indium gallium oxide (amorphous, 1 In per 5 Ga), O atom (bonded to 3 Ga at 1.80 to 1.93 Å), quenched sample no. 7, free of defects by HSE06 on r2SCAN geometries (remark: such values missed their lab check; a learned potential made the glass) -> quadrupole coupling C_Q of ¹⁷O 5.80 MHz
indium gallium oxide (amorphous, 2 In per 1 Ga), O atom (bonded to 4 In; 3.81 Å from the defect) at an O vacancy holding one H (charge -1; as H on metal; the missing O was bonded to 2 In and 1 Ga; nearest metals Ga at 1.6 Å, In at 1.9 Å, In at 2.4 Å, In at 3.1 Å and Ga at 3.1 Å) by LAK on r2SCAN geometries (remark: such values missed their lab check; a learned potential made the glass; metals trap two of the electrons, and in HSE06 such forms are almost never as stable as charge +1) -> quadrupole coupling C_Q of ¹⁷O 1.62 MHz
indium gallium oxide (amorphous, 1 In per 2 Ga), O atom (bonded to 1 In and 2 Ga; 3.38 Å from the defect) at an O vacancy (charge 0; the missing O was bonded to 2 In and 1 Ga; nearest metals Ga at 1.4 Å, In at 2.1 Å, In at 2.5 Å, Ga at 2.9 Å and Ga at 3.3 Å) by HSE06 on r2SCAN geometries (remark: such values missed their lab check; a learned potential made the glass; the sign means little, as η is near 1) -> quadrupole coupling C_Q of ¹⁷O 5.46 MHz
amorphous In-Zn oxide (In:Zn = 1:2), O atom (bonded to 1 In and 3 Zn; 2.11 Å from the defect) at an O vacancy (charge +2; the missing O was bonded to 4 Zn; nearest metals Zn at 2.0 Å, Zn at 2.1 Å, Zn at 2.3 Å, Zn at 2.5 Å and Zn at 3.5 Å) by r2SCAN meta-GGA (remark: such values missed their lab check; a learned potential made the glass; includes a lasting rearrangement of the glass) -> quadrupole coupling C_Q of ¹⁷O 2.57 MHz, field-gradient asymmetry η 0.15
gallium zinc oxide (amorphous, 1 Ga per 5 Zn), O atom (bonded to 2 Ga and 2 Zn; to 2 Ga and 1 Zn without the defect; 3.63 Å from the defect) at an O vacancy (charge 0; the missing O was bonded to 1 Ga and 3 Zn; nearest metals Ga at 1.6 Å, Zn at 1.7 Å, Zn at 2.6 Å, Zn at 2.8 Å and Ga at 3.2 Å) by LAK on r2SCAN geometries (remark: such values missed their lab check; a learned potential made the glass) -> quadrupole coupling C_Q of ¹⁷O -3.55 MHz
indium zinc oxide (amorphous, 1 In per 3 Zn), O atom (bonded to 1 In and 3 Zn at 1.96 to 2.41 Å), quenched sample no. 6, free of defects by r2SCAN meta-GGA (remark: such values missed their lab check; a learned potential made the glass) -> quadrupole coupling C_Q of ¹⁷O -3.82 MHz, field-gradient asymmetry η 0.88
gallium zinc oxide (amorphous, 5 Ga per 1 Zn), O atom (bonded to 2 Ga at 1.79 Å), quenched sample no. 8, free of defects by HSE06 on r2SCAN geometries (remark: such values missed their lab check; a learned potential made the glass; the sign means little, as η is near 1) -> quadrupole coupling C_Q of ¹⁷O 4.53 MHz
amorphous In-Ga-Zn-O (In:Ga:Zn = 2:3:1), O atom (bonded to 1 In and 2 Ga; 3.83 Å from the defect) at interstitial H (charge -1; as H on metal; nearest metals Ga at 1.6 Å, In at 2.0 Å, Zn at 3.0 Å, Ga at 3.1 Å and In at 3.5 Å) by LAK on r2SCAN geometries (remark: such values missed their lab check; a learned potential made the glass; usually not the lowest form at this charge; includes a lasting rearrangement of the glass) -> quadrupole coupling C_Q of ¹⁷O 5.35 MHz
amorphous In-Ga-Zn oxide (In:Ga:Zn = 1:1:2), O atom (bonded to 1 Ga and 3 Zn at 1.88 to 2.13 Å), defect-free, quenched sample 8 by r2SCAN meta-GGA (remark: such values missed their lab check; a learned potential made the glass) -> quadrupole coupling C_Q of ¹⁷O -2.06 MHz, field-gradient asymmetry η 0.43
amorphous In-Zn oxide (In:Zn = 1:5), O atom (bonded to 4 Zn; 3.18 Å from the defect) at an O vacancy holding two H (charge +2; as one H on metal and a hydroxyl; the missing O was bonded to 2 In and 2 Zn; nearest metals Zn at 1.9 Å, Zn at 1.9 Å, In at 2.6 Å, In at 2.9 Å and Zn at 3.3 Å) by LAK on r2SCAN geometries (remark: such values missed their lab check; a learned potential made the glass) -> quadrupole coupling C_Q of ¹⁷O -1.71 MHz
amorphous In-Ga-Zn-O (In:Ga:Zn = 5:1:3), O atom (bonded to 1 Ga and 3 Zn at 1.87 to 2.08 Å), quenched sample no. 5, free of defects by HSE06 on r2SCAN geometries (remark: such values missed their lab check; a learned potential made the glass) -> quadrupole coupling C_Q of ¹⁷O 3.01 MHz
amorphous In-Ga-Zn-O (In:Ga:Zn = 1:1:4), O atom (bonded to 1 In and 3 Zn at 1.99 to 2.21 Å), quenched sample no. 6, free of defects by HSE06 on r2SCAN geometries (remark: such values missed their lab check; a learned potential made the glass) -> quadrupole coupling C_Q of ¹⁷O -2.92 MHz
gallium zinc oxide (amorphous, 1 Ga per 1 Zn), O atom (bonded to 1 Ga and 2 Zn; 2.94 Å from the defect) at an O vacancy holding one H (charge +1; as H on metal; the missing O was bonded to 1 Ga and 2 Zn; nearest metals Ga at 1.7 Å, Zn at 2.0 Å, Zn at 2.2 Å, Zn at 2.9 Å and Zn at 3.8 Å) by HSE06 on r2SCAN geometries (remark: such values missed their lab check; a learned potential made the glass) -> quadrupole coupling C_Q of ¹⁷O 5.13 MHz
gallium zinc oxide (amorphous, 2 Ga per 1 Zn), O atom (bonded to 2 Ga and 1 Zn; 3.68 Å from the defect) at an O vacancy (charge +2; the missing O was bonded to 2 Ga and 1 Zn; nearest metals Zn at 1.9 Å, Ga at 1.9 Å, Ga at 3.0 Å, Zn at 3.3 Å and Ga at 3.5 Å) by LAK on r2SCAN geometries (remark: such values missed their lab check; a learned potential made the glass) -> quadrupole coupling C_Q of ¹⁷O 4.89 MHz
indium gallium oxide (amorphous, 1 In per 1 Ga), O atom (bonded to 2 In and 1 Ga; 2.71 Å from the defect) at an O vacancy holding one H (charge +1; as H on metal; the missing O was bonded to 3 In and 1 Ga; nearest metals In at 2.0 Å, In at 2.1 Å, Ga at 2.4 Å, In at 2.6 Å and In at 3.8 Å) by r2SCAN meta-GGA (remark: such values missed their lab check; a learned potential made the glass) -> quadrupole coupling C_Q of ¹⁷O 5.43 MHz, field-gradient asymmetry η 0.49
low-density amorphous InGaZnO₄ (5.24 g/cm³), O atom (bonded to 3 Ga; 3.04 Å from the defect) at an O vacancy with one H 3.9 Å away (charge -1; as H on metal; the missing O was bonded to 2 In and 1 Ga; the metals nearest to the vacant site are In at 1.6 Å, In at 2.0 Å, In at 2.9 Å, In at 3.5 Å and Ga at 3.5 Å) by r2SCAN meta-GGA (remark: such values missed their lab check; a learned potential made the glass; metals trap two of the electrons, and in HSE06 such forms are almost never as stable as charge +1) -> quadrupole coupling C_Q of ¹⁷O 5.69 MHz, field-gradient asymmetry η 0.30
amorphous In-Ga-Zn oxide (In:Ga:Zn = 1:2:1), O atom (bonded to 2 In and 1 Ga at 1.94 to 2.09 Å), defect-free, quenched sample 5 by r2SCAN meta-GGA (remark: such values missed their lab check; a learned potential made the glass) -> quadrupole coupling C_Q of ¹⁷O 5.65 MHz, field-gradient asymmetry η 0.34
amorphous In-Ga-Zn-O (In:Ga:Zn = 1:3:2), O atom (bonded to 1 In and 2 Zn; 3.06 Å from the defect) at an O vacancy holding one H (charge +1; as H on metal; the missing O was bonded to 2 In, 1 Ga and 1 Zn; nearest metals In at 2.0 Å, Zn at 2.1 Å, In at 2.4 Å, Ga at 3.0 Å and Ga at 3.3 Å) by r2SCAN meta-GGA (remark: such values missed their lab check; a learned potential made the glass) -> quadrupole coupling C_Q of ¹⁷O 5.93 MHz, field-gradient asymmetry η 0.53
non-crystalline In₂O₃, O atom (bonded to 4 In; 2.68 Å from the defect) at an O vacancy (charge +2; the missing O was bonded to 4 In; nearest metals In at 2.4 Å, In at 2.4 Å, In at 2.4 Å, In at 2.5 Å and In at 3.1 Å) by LAK on r2SCAN geometries (remark: such values missed their lab check; a learned potential made the glass) -> quadrupole coupling C_Q of ¹⁷O 1.80 MHz
amorphous In-Ga-Zn-O (In:Ga:Zn = 3:2:1), O atom (bonded to 3 In and 1 Ga; 3.51 Å from the defect) at interstitial H (charge +1; as a hydroxyl; nearest metals Zn at 2.4 Å, Ga at 2.5 Å, Zn at 2.5 Å, In at 2.9 Å and In at 3.1 Å) by HSE06 on r2SCAN geometries (remark: such values missed their lab check; a learned potential made the glass; the sign means little, as η is near 1) -> quadrupole coupling C_Q of ¹⁷O 1.52 MHz
amorphous In-Zn oxide (In:Zn = 5:1), O atom (bonded to 2 In and 1 Zn; 3.57 Å from the defect) at interstitial H (charge +1; as a hydroxyl; nearest metals In at 2.6 Å, In at 2.7 Å, In at 2.8 Å, In at 2.9 Å and In at 3.1 Å) by r2SCAN meta-GGA (remark: such values missed their lab check; a learned potential made the glass) -> quadrupole coupling C_Q of ¹⁷O -2.28 MHz, field-gradient asymmetry η 0.73
non-crystalline Ga₂O₃, O atom (bonded to 3 Ga at 1.84 to 2.03 Å), quenched sample no. 7, free of defects by r2SCAN meta-GGA (remark: such values missed their lab check; a learned potential made the glass) -> quadrupole coupling C_Q of ¹⁷O 5.36 MHz, field-gradient asymmetry η 0.46
indium gallium oxide (amorphous, 3 In per 1 Ga), O atom (bonded to 2 In and 1 Ga at 1.83 to 2.20 Å), quenched sample no. 6, free of defects by HSE06 on r2SCAN geometries (remark: such values missed their lab check; a learned potential made the glass; the sign means little, as η is near 1) -> quadrupole coupling C_Q of ¹⁷O -3.64 MHz
amorphous In-Ga-Zn-O (In:Ga:Zn = 2:1:1), O atom (bonded to 1 In and 2 Ga; 2.79 Å from the defect) at an O vacancy with one H 2.6 Å away (charge -1; as H on metal; the missing O was bonded to 1 In, 1 Ga and 2 Zn; the metals nearest to the vacant site are Ga at 1.6 Å, In at 1.7 Å, Zn at 2.2 Å, Zn at 2.3 Å and Zn at 3.6 Å) by LAK on r2SCAN geometries (remark: such values missed their lab check; a learned potential made the glass; metals trap two of the electrons, and in HSE06 such forms are almost never as stable as charge +1) -> quadrupole coupling C_Q of ¹⁷O 3.72 MHz
amorphous In-Ga-Zn-O (In:Ga:Zn = 4:1:1), O atom (bonded to 4 In; 3.81 Å from the defect) (the lower in coupling of 2 such) at an O vacancy holding one H (charge -1; as H on metal; the missing O was bonded to 1 In and 2 Ga; nearest metals Ga at 1.6 Å, In at 1.7 Å, Ga at 2.1 Å, In at 3.5 Å and In at 3.6 Å) by LAK on r2SCAN geometries (remark: such values missed their lab check; a learned potential made the glass; it may ionize in a larger cell; metals trap two of the electrons, and in HSE06 such forms are almost never as stable as charge +1) -> quadrupole coupling C_Q of ¹⁷O -1.76 MHz
gallium zinc oxide (amorphous, 1 Ga per 2 Zn), O atom (bonded to 1 Ga and 3 Zn; 2.98 Å from the defect) at an O vacancy holding one H (charge +1; as H on metal; the missing O was bonded to 4 Zn; nearest metals Zn at 1.7 Å, Zn at 1.9 Å, Zn at 2.1 Å, Zn at 2.4 Å and Zn at 3.4 Å) by HSE06 on r2SCAN geometries (remark: such values missed their lab check; a learned potential made the glass) -> quadrupole coupling C_Q of ¹⁷O -2.56 MHz
amorphous In-Ga-Zn-O (In:Ga:Zn = 3:1:2), O atom (bonded to 2 In and 1 Ga; 2.70 Å from the defect) at an O vacancy holding two H (charge +2; as one H on metal and a hydroxyl; the missing O was bonded to 1 In and 2 Zn; nearest metals Zn at 1.9 Å, Zn at 2.0 Å, In at 2.1 Å, In at 3.3 Å and Ga at 3.4 Å) by HSE06 on r2SCAN geometries (remark: such values missed their lab check; a learned potential made the glass) -> quadrupole coupling C_Q of ¹⁷O 5.81 MHz
amorphous In-Ga-Zn-O (In:Ga:Zn = 1:3:6), O atom (bonded to 2 Ga and 1 Zn; 2.87 Å from the defect) at an O vacancy holding one H (charge +1; as H on metal; the missing O was bonded to 1 Ga and 3 Zn; nearest metals Zn at 1.7 Å, Zn at 2.1 Å, Ga at 2.7 Å, Zn at 2.7 Å and Ga at 3.5 Å) by r2SCAN meta-GGA (remark: such values missed their lab check; a learned potential made the glass) -> quadrupole coupling C_Q of ¹⁷O 5.15 MHz, field-gradient asymmetry η 0.79
amorphous In-Ga-Zn-O (In:Ga:Zn = 3:1:1), O atom (bonded to 3 In and 1 Zn; 3.71 Å from the defect) at an O vacancy holding two H (charge 0; as two H on metals; the missing O was bonded to 3 In and 1 Zn; nearest metals In at 2.1 Å, In at 2.1 Å, Zn at 2.3 Å, In at 2.5 Å and Zn at 2.9 Å) by LAK on r2SCAN geometries (remark: such values missed their lab check; a learned potential made the glass) -> quadrupole coupling C_Q of ¹⁷O -2.68 MHz
amorphous In-Ga-Zn-O (In:Ga:Zn = 10:1:1), O atom (bonded to 3 In at 2.04 to 2.11 Å), quenched sample no. 6, free of defects by r2SCAN meta-GGA (remark: such values missed their lab check; a learned potential made the glass) -> quadrupole coupling C_Q of ¹⁷O 5.53 MHz, field-gradient asymmetry η 0.32
amorphous In-Ga-Zn-O (In:Ga:Zn = 1:4:1), O atom (bonded to 2 In and 2 Ga at 1.87 to 2.44 Å), quenched sample no. 6, free of defects by r2SCAN meta-GGA (remark: such values missed their lab check; a learned potential made the glass) -> quadrupole coupling C_Q of ¹⁷O 3.05 MHz, field-gradient asymmetry η 0.42
amorphous In-Ga-Zn oxide (In:Ga:Zn = 2:1:2), O atom (bonded to 1 In and 3 Zn; 3.57 Å from the defect) at interstitial H (charge -1; as H on metal; nearest metals Zn at 1.6 Å, Ga at 2.9 Å, In at 3.0 Å, Zn at 3.0 Å and In at 3.5 Å) by r2SCAN meta-GGA (remark: such values missed their lab check; a learned potential made the glass; usually not the lowest form at this charge) -> quadrupole coupling C_Q of ¹⁷O 3.20 MHz, field-gradient asymmetry η 0.43